Computed values

[BEEF-vdW] trigonal GeAlSbSe [P3m1] (remark: without LO-TO splitting): top optical phonon = 378 cm⁻¹
[PBEsol0] BaGa2S2Se2 [Cccm], on the lattice of BaAl2S2Se2: calculated smallest direct gap = 3.987 eV
[SOGGA] orthorhombic KAlSeTe [I2_12_12_1]: mean electronic relative permittivity = 5.200, long-wavelength refractive index (mean over directions) = 2.280
[r²SCAN] Sn2Ge3C [Imm2] (remark: without LO-TO splitting): top optical phonon = 629 cm⁻¹